First-principles data

When the (010) InAl2As2Sb surface (space group Imm2) (4.2 Å film) is calculated with DFT-PBEsol, the ionization energy is 4.76 eV.
We ran rev-vdW-DF2 on a free-standing 2D crystal of alpha-MoTe2 (2 layers) and found that its me* is 0.54 m_e.